Calculated properties

wurtzite aluminum nitride [P6$_{3}$mc], N vacancy complexed with a Sc-on-Al substitution, charge -2, spin 1/2, about C1 symmetry, nucleus: N with 4 Al at 1.85 to 1.98 Å, 3.55 Å from the atom with the most spin
functional: PBEsol on HSE06 geometries
isotropic part of the nitrogen-14 hyperfine tensor: 22.2 MHz
¹⁴N dipolar HFCC A$_{dip}$ (A∥ = A$_{iso}$ + 2A_dip): 2.04 MHz
¹⁴N quadrupole coupling constant e²qQ/h: -0.28 MHz
spin density integrated over the atom's Voronoi cell: 0.049 electrons

amorphous ternary oxide containing gallium and zinc in a mole ratio of 1 to 1, O atom (bonded to 2 Ga and 1 Zn; 3.18 Å from the defect) at an O vacancy holding one H (charge -1; as H on metal; the missing O was bonded to 2 Ga and 1 Zn; nearest metals Zn at 1.7 Å, Ga at 1.7 Å, Ga at 2.1 Å, Zn at 3.4 Å and Ga at 3.5 Å)
functional: HSE06 on r²SCAN geometries
remark: such values missed their lab check; a learned potential made the glass; metals trap two of the electrons
¹⁷O quadrupole coupling constant (C_Q): 3.32 MHz